r2SCAN run on Sc3Te2Se2 (P-1), Ga substituting for Sc (next to 3 Se and 3 Te), 1 in 12 finished: substitution energy = 3.01 eV
WC run on hexagonal Cu4Sc3Si2 (P-62m, no. 189) (remark: doubtful: it includes the strain energy of another functional's geometry) finished: energy of formation = -0.56 eV per atom
BEEF-vdW run on tetragonal CoIrW2 (P4/mmm, no. 123), point defect Ni_{Co}, 1 in 8 (remark: doubtful: it includes the strain energy of another functional's geometry) finished: substitution energy = -0.06 eV
HSE06 run on tetragonal Ba2CaCu2O6Zn (P4/mmm, no. 123) finished: density of states within about 0.4 eV of the Fermi level = 0.097 states/eV per atom
rVV10 run on trigonal Fe2Ga2S5 (P-3m1, no. 164), atomically thin sheet, 1 layer (remark: not the ground state) finished: work function = 4.54 eV
mBEEF run on tetragonal AuNb (P4/mmm, no. 123), (110)-oriented surface, 10.0 Å film finished: work function = 4.40 eV
r2SCAN run on monoclinic Co4MnNi8 (C2/m, no. 12) finished: calculated band gap = 0.00 eV
SCAN+rVV10 run on triclinic AsGa5In2P6 (P1, no. 1), point defect V_{Ga}^{0} (site 1 of 5), 42-atom cell (remark: doubtful) finished: net spin moment of the cell = 0.999 μB, largest spin moment on one atom = 0.154 μB
PBEsol run on In2Mg5Sn2, (001)-cut slab, about 12 Å thick (on the ordered crystal's own axes), with Al for the outermost In finished: work function = 3.79 eV
HSE06 run on La2YNi2B2N3 (I4/mmm), (100) surface, 5.5 Å film (remark: doubtful: it includes the strain energy of another functional's geometry) finished: surface energy = 1.66 J/m²
MS-PBEl run on La2AuAl7 (P4mm), neutral La vacancy (next to 16 Al), 40-atom cell finished: density of states within about 0.4 eV of the Fermi level = 0.314 states/eV per atom
MS0 run on hexagonal Ga3Nb3Sb3Ti7 (P-62m, no. 189), point defect V_{Ti}^{0} (8-fold site), 32-atom cell, from the pure elements (remark: doubtful: it includes the strain energy of another functional's geometry) finished: defect formation energy = 1.91 eV
r²SCAN+SOC run on trigonal N6NbTiZr4 (P3m1, no. 156), point defect Zr_{Nb}^{0}, 48-atom cell, from the pure elements (remark: doubtful: it includes the strain energy of another functional's geometry) finished: defect formation energy = -1.75 eV
r²SCAN+rVV10 run on orthorhombic BeGeN2 (Pna2_1, no. 33), (010)-oriented surface, 8.9 Å film finished: surface energy = 2.36 J/m²
PBEsol run on NiSiP2 (P-4m2), neutral Ni vacancy, 32-atom cell finished: density of states within about 0.4 eV of the Fermi level = 0.414 states/eV per atom
PBEsol run on orthorhombic BiCa2CdSb (Cmc2_1, no. 36), (100)-oriented surface, 4.7 Å film finished: ionization potential = 4.46 eV
PBEsol run on Se8SnTaZr2, point defect V_{Se}^{0} (site 4 of 8) in a sheet, 36-atom cell, from the pure elements finished: defect formation energy = 2.06 eV
PBEsol run on rammelsbergite (nickel diarsenide) (Pnnm, no. 58), (100)-oriented surface, 4.7 Å film finished: work function = 4.84 eV
HSE06 run on rhombohedral Ge7S2Se4Te (R3m, no. 160) finished: calculated widest gap near the Fermi level = 0.393 eV, calculated gap between filled and empty levels = 0.393 eV
HSE06+D3 run on PtS2 (R-3m), sheet, 1 layer finished: electron affinity = 4.25 eV
HISS run on trigonal HfN6Ti4Zr (P3m1, no. 156), point defect V_{N}^{0} (site 5 of 6), 48-atom cell finished: density of states within about 0.4 eV of the Fermi level = 0.307 states/eV per atom
r²SCAN+rVV10 run on orthorhombic Mo2Se8TiW (Imm2, no. 44), point defect V_{Se}^{0} (site 3 of 4), 24-atom cell finished: density of states within about 0.4 eV of the Fermi level = 0.347 states/eV per atom
HSE06+D3(BJ) run on trigonal S3TeVW (P3m1, no. 156), point defect P_{S} (site 5 of 6), 1 in 18 (remark: doubtful: the run may have ended in a false, metastable or unconverged electronic or spin state) finished: net spin moment of the cell = 3.041 μB
PBEsol run on tetragonal ordered Fe3Ge0.5Si0.5 (P4/mmm, no. 123), point defect V_{Si}^{0}, 32-atom cell, from the pure elements finished: defect formation energy = 3.30 eV
r2SCAN run on monoclinic AsGa4In3P6 (Cm, no. 8), point defect V_{P}^{0} (site 6 of 6), 28-atom cell finished: calculated widest gap near the Fermi level = 0.566 eV, calculated gap between filled and empty levels = 0.000 eV
r²SCAN+rVV10 run on trigonal HgMg2S4Zn (P3m1, no. 156) finished: calculated widest gap near the Fermi level = 1.553 eV, calculated gap between filled and empty levels = 1.553 eV
r2SCAN run on tetragonal Co4MoTi5 (P4/mmm, no. 123), point defect V_{Ti}^{0} (site 1 of 3), 40-atom cell finished: density of states within about 0.4 eV of the Fermi level = 0.912 states/eV per atom
PBEsol run on hexagonal Co3Ni2Pd (P-6m2, no. 187), (11-20)-oriented surface, 5.1 Å film finished: density of states within about 0.2 eV of the Fermi level = 1.368 states/eV per atom, largest spin moment on one atom = 1.986 μB
r²SCAN+SOC run on triclinic C5TaTi5 (P-1, no. 2), point defect Ta_{i}^{0}, 33-atom cell finished: density of states within about 0.4 eV of the Fermi level = 0.306 states/eV per atom
r2SCAN run on trigonal AgCo2 (P-3m1, no. 164) finished: lattice constant a = 2.644 Å, lattice constant c = 12.93 Å, density = 9.581 g/cm³, mean distance to the nearest neighbour = 2.479 Å, shortest distance between two atoms = 2.397 Å
r2SCAN run on monoclinic ordered Sn0.4Si0.6 (Cm, no. 8) (remark: doubtful: the average over energy may be far from the value at the Fermi level itself, and can even change the other way) finished: density of states within about 0.4 eV of the Fermi level = 0.061 states/eV per atom
HSE06 run on tetragonal HgSSe2Zn2 (I-4m2, no. 119), (100)-oriented surface, 6.0 Å film finished: ionization potential = 5.94 eV